{"formula": "non-crystalline In–Ga–Zn oxide with [In]:[Ga]:[Zn] = 2:1:2", "case": "In atom (with a share of the trapped electrons; neighbours O at 2.17, 2.24, 2.24 and 2.30 Å; nearest metal Zn at 2.71 Å; 3.9 Å from the defect) at interstitial H (charge -1; as a hydroxyl; nearest metals In at 2.6 Å, Zn at 2.7 Å, In at 2.7 Å, In at 2.7 Å and In at 2.8 Å)", "xc": "r2SCAN meta-GGA", "remark": "not checked against measurements; a learned potential made the glass; it may ionize in a larger cell; metals trap two of the electrons, and in HSE06 such forms are almost never as stable as charge +1; includes a lasting rearrangement of the glass; without the cell's charged background, about 0.2 eV higher per unit of positive charge; with the core hole its sign may differ", "initial-state chemical shift of the In 1s binding energy from its mean in the defect-free film [eV]": -0.18, "In 1s BE shift (initial state only, same atom, defective minus pristine) [eV]": 0.33}
{"formula": "non-crystalline In–Ga–Zn oxide with [In]:[Ga]:[Zn] = 1:1:2", "case": "In atom (neighbours O at 2.03, 2.11, 2.18, 2.22 and 2.31 Å; nearest metal In at 3.00 Å; 2.0 Å from the defect) at an O vacancy (charge +2; the missing O was bonded to 2 In and 2 Zn; nearest metals In at 2.0 Å, Zn at 2.4 Å, In at 2.5 Å, Zn at 3.2 Å and Zn at 3.3 Å)", "xc": "r2SCAN meta-GGA", "remark": "not checked against measurements; a learned potential made the glass; includes a lasting rearrangement of the glass; without the cell's charged background, about 0.2 eV higher per unit of positive charge; with the core hole its sign may differ", "initial-state chemical shift of the In 1s binding energy from its mean in the defect-free film [eV]": 0.49, "In 1s BE shift (initial state only, same atom, defective minus pristine) [eV]": 0.57}
{"formula": "a-InZnO (In:Zn = 1:2)", "case": "In atom (bonded to 5 O; 2.54 Å from the defect) at an O vacancy holding two H (charge +2; as one H on metal and a hydroxyl; the missing O was bonded to 2 In and 2 Zn; nearest metals Zn at 1.9 Å, In at 2.0 Å, In at 2.3 Å, Zn at 3.0 Å and Zn at 3.5 Å)", "xc": "r2SCAN meta-GGA", "remark": "not checked against measurements; a learned potential made the glass; without the cell's charged background, about 0.2 eV higher per unit of positive charge; with the core hole its sign may differ", "initial-state chemical shift of the In 1s binding energy from its mean in the defect-free film [eV]": -0.33, "In 1s BE shift (initial state only, same atom, defective minus pristine) [eV]": 0.02}
{"formula": "a-InGaO (In:Ga = 3:1)", "case": "In atom (bonded to 6 O; 3.57 Å from the defect) at interstitial H (charge -1; as a hydroxyl; nearest metals In at 2.6 Å, Ga at 2.6 Å, In at 2.8 Å, In at 2.8 Å and In at 3.1 Å)", "xc": "r2SCAN meta-GGA", "remark": "not checked against measurements; a learned potential made the glass; it may ionize in a larger cell; metals trap two of the electrons, and in HSE06 such forms are almost never as stable as charge +1; includes a lasting rearrangement of the glass; without the cell's charged background, about 0.2 eV higher per unit of positive charge; with the core hole its sign may differ", "initial-state chemical shift of the In 1s binding energy from its mean in the defect-free film [eV]": -0.47, "In 1s BE shift (initial state only, same atom, defective minus pristine) [eV]": 0.07}
{"formula": "amorphous InGaZnO4 quenched at 270 K/ps", "case": "In atom (with a share of the trapped electrons; neighbours O at 2.05, 2.21, 2.23, 2.26 and 2.39 Å; nearest metal In at 2.83 Å; 3.67 Å from the defect) at interstitial H (charge -1; as a hydroxyl; nearest metals Ga at 2.5 Å, In at 2.7 Å, Zn at 3.0 Å, In at 3.4 Å and In at 3.5 Å)", "xc": "r2SCAN meta-GGA", "remark": "not checked against measurements; a learned potential made the glass; it may ionize in a larger cell; metals trap two of the electrons, and in HSE06 such forms are almost never as stable as charge +1; without the cell's charged background, about 0.2 eV higher per unit of positive charge; with the core hole its sign may differ", "initial-state chemical shift of the In 1s binding energy from its mean in the defect-free film [eV]": -0.14, "In 1s BE shift (initial state only, same atom, defective minus pristine) [eV]": -0.10}
{"formula": "amorphous In-Ga-Zn oxide (In:Ga:Zn = 2:2:1)", "case": "In atom (bonded to 6 O; 3.65 Å from the defect) at interstitial H (charge -1; as a hydroxyl; nearest metals In at 2.6 Å, In at 2.6 Å, In at 2.7 Å, Ga at 2.8 Å and In at 2.8 Å)", "xc": "r2SCAN meta-GGA", "remark": "not checked against measurements; a learned potential made the glass; it may ionize in a larger cell; metals trap two of the electrons, and in HSE06 such forms are almost never as stable as charge +1; without the cell's charged background, about 0.2 eV higher per unit of positive charge; with the core hole its sign may differ", "initial-state chemical shift of the In 1s binding energy from its mean in the defect-free film [eV]": 0.10, "In 1s BE shift (initial state only, same atom, defective minus pristine) [eV]": -0.04}
{"formula": "non-crystalline In–Ga–Zn oxide with [In]:[Ga]:[Zn] = 10:1:1", "case": "In atom (neighbours O at 2.09, 2.09, 2.16, 2.18 and 2.28 Å; nearest metal In at 3.36 Å; 2.5 Å from the defect) at an O vacancy (charge +2; the missing O was bonded to 3 In; nearest metals In at 2.3 Å, In at 2.3 Å, In at 2.5 Å, In at 3.1 Å and In at 3.2 Å)", "xc": "r2SCAN meta-GGA", "remark": "not checked against measurements; a learned potential made the glass; without the cell's charged background, about 0.2 eV higher per unit of positive charge; with the core hole its sign may differ", "initial-state chemical shift of the In 1s binding energy from its mean in the defect-free film [eV]": 0.55, "In 1s BE shift (initial state only, same atom, defective minus pristine) [eV]": 0.28}
{"formula": "amorphous In-Ga-Zn oxide (In:Ga:Zn = 4:2:3)", "case": "In atom (bonded to 5 O; 3.64 Å from the defect) at interstitial H (charge -1; as H on metal; nearest metals In at 1.8 Å, Zn at 2.3 Å, In at 2.8 Å, Zn at 3.0 Å and Zn at 3.1 Å)", "xc": "r2SCAN meta-GGA", "remark": "not checked against measurements; a learned potential made the glass; usually not the lowest form at this charge; without the cell's charged background, about 0.2 eV higher per unit of positive charge; with the core hole its sign may differ", "initial-state chemical shift of the In 1s binding energy from its mean in the defect-free film [eV]": 0.35, "In 1s BE shift (initial state only, same atom, defective minus pristine) [eV]": 0.36}
{"formula": "amorphous In-Ga-Zn oxide (In:Ga:Zn = 5:1:6)", "case": "In atom (bonded to 5 O; 2.74 Å from the defect) at an O vacancy holding one H (charge +1; as H on metal; the missing O was bonded to 1 In, 1 Ga and 1 Zn; nearest metals Zn at 1.8 Å, Ga at 2.0 Å, In at 2.7 Å, Zn at 3.3 Å and Zn at 3.4 Å)", "xc": "r2SCAN meta-GGA", "remark": "not checked against measurements; a learned potential made the glass; without the cell's charged background, about 0.2 eV higher per unit of positive charge; with the core hole its sign may differ", "initial-state chemical shift of the In 1s binding energy from its mean in the defect-free film [eV]": 0.41, "In 1s BE shift (initial state only, same atom, defective minus pristine) [eV]": 0.06}
{"formula": "non-crystalline In–Ga–Zn oxide with [In]:[Ga]:[Zn] = 1:3:2", "case": "In atom (bonded to 5 O; 2.60 Å from the defect) at interstitial H (charge +1; as a hydroxyl; nearest metals Zn at 2.4 Å, Zn at 2.5 Å, In at 2.6 Å, Zn at 2.7 Å and Zn at 3.0 Å)", "xc": "r2SCAN meta-GGA", "remark": "not checked against measurements; a learned potential made the glass; without the cell's charged background, about 0.2 eV higher per unit of positive charge; with the core hole its sign may differ", "initial-state chemical shift of the In 1s binding energy from its mean in the defect-free film [eV]": 0.11, "In 1s BE shift (initial state only, same atom, defective minus pristine) [eV]": 0.30}
{"formula": "non-crystalline In–Ga–Zn oxide with [In]:[Ga]:[Zn] = 3:1:1", "case": "In atom (bonded to 6 O; to 5 O without the defect; 3.37 Å from the defect) at an O vacancy (charge 0; the missing O was bonded to 3 In and 1 Ga; nearest metals Ga at 1.6 Å, In at 1.8 Å, In at 2.4 Å, In at 2.7 Å and In at 3.4 Å)", "xc": "r2SCAN meta-GGA", "remark": "not checked against measurements; a learned potential made the glass; with the core hole its sign may differ", "initial-state chemical shift of the In 1s binding energy from its mean in the defect-free film [eV]": 0.17, "In 1s BE shift (initial state only, same atom, defective minus pristine) [eV]": 0.03}
{"formula": "non-crystalline In–Ga–Zn oxide with [In]:[Ga]:[Zn] = 5:1:3", "case": "In atom (with a share of the trapped electrons; neighbours O at 2.11, 2.20, 2.20, 2.22 and 2.49 Å; nearest metal In at 2.84 Å; 2.12 Å from the defect) at an O vacancy (charge 0; the missing O was bonded to 3 In and 1 Ga; nearest metals In at 2.0 Å, In at 2.1 Å, In at 2.3 Å, Ga at 2.6 Å and In at 3.5 Å)", "xc": "r2SCAN meta-GGA", "remark": "not checked against measurements; a learned potential made the glass; it may ionize in a larger cell; with the core hole its sign may differ", "initial-state chemical shift of the In 1s binding energy from its mean in the defect-free film [eV]": 0.20, "In 1s BE shift (initial state only, same atom, defective minus pristine) [eV]": 0.04}
{"formula": "amorphous In-Ga-Zn oxide (In:Ga:Zn = 3:2:1)", "case": "In atom (bonded to 6 O; to 5 O without the defect; 2.81 Å from the defect) at an O vacancy (charge +2; the missing O was bonded to 3 In and 1 Ga; nearest metals Ga at 2.1 Å, In at 2.3 Å, In at 2.4 Å, In at 2.8 Å and Zn at 2.9 Å)", "xc": "r2SCAN meta-GGA", "remark": "not checked against measurements; a learned potential made the glass; includes a lasting rearrangement of the glass; without the cell's charged background, about 0.2 eV higher per unit of positive charge; with the core hole its sign may differ", "initial-state chemical shift of the In 1s binding energy from its mean in the defect-free film [eV]": -0.07, "In 1s BE shift (initial state only, same atom, defective minus pristine) [eV]": -0.27}
{"formula": "non-crystalline In–Ga–Zn oxide with [In]:[Ga]:[Zn] = 2:1:1", "case": "In atom (with a share of the trapped electrons; neighbours O at 2.15, 2.19, 2.23, 2.36 and 2.64 Å; nearest metal In at 3.07 Å; 3.87 Å from the defect) at interstitial H (charge -1; as a hydroxyl; nearest metals Ga at 2.5 Å, Ga at 2.6 Å, In at 2.8 Å, Ga at 3.1 Å and Ga at 3.1 Å)", "xc": "r2SCAN meta-GGA", "remark": "not checked against measurements; a learned potential made the glass; it may ionize in a larger cell; metals trap two of the electrons, and in HSE06 such forms are almost never as stable as charge +1; includes a lasting rearrangement of the glass; without the cell's charged background, about 0.2 eV higher per unit of positive charge; with the core hole its sign may differ", "initial-state chemical shift of the In 1s binding energy from its mean in the defect-free film [eV]": 0.29, "In 1s BE shift (initial state only, same atom, defective minus pristine) [eV]": 0.24}
{"formula": "non-crystalline In–Ga–Zn oxide with [In]:[Ga]:[Zn] = 4:1:1", "case": "In atom (bonded to 5 O; 2.79 Å from the defect) at interstitial H (charge -1; as a hydroxyl; nearest metals In at 2.4 Å, Zn at 2.6 Å, In at 2.8 Å, In at 2.8 Å and In at 3.1 Å)", "xc": "r2SCAN meta-GGA", "remark": "not checked against measurements; a learned potential made the glass; metals trap two of the electrons, and in HSE06 such forms are almost never as stable as charge +1; includes a lasting rearrangement of the glass; without the cell's charged background, about 0.2 eV higher per unit of positive charge; with the core hole its sign may differ", "initial-state chemical shift of the In 1s binding energy from its mean in the defect-free film [eV]": -0.22, "In 1s BE shift (initial state only, same atom, defective minus pristine) [eV]": -0.01}
{"formula": "amorphous In2O3", "case": "In atom (bonded to 5 O; 3.18 Å from the defect) at an O vacancy (charge +2; the missing O was bonded to 4 In; nearest metals In at 2.0 Å, In at 2.4 Å, In at 2.5 Å, In at 2.7 Å and In at 3.2 Å)", "xc": "r2SCAN meta-GGA", "remark": "not checked against measurements; a learned potential made the glass; includes a lasting rearrangement of the glass; without the cell's charged background, about 0.2 eV higher per unit of positive charge; with the core hole its sign may differ", "initial-state chemical shift of the In 1s binding energy from its mean in the defect-free film [eV]": 0.04, "In 1s BE shift (initial state only, same atom, defective minus pristine) [eV]": 0.03}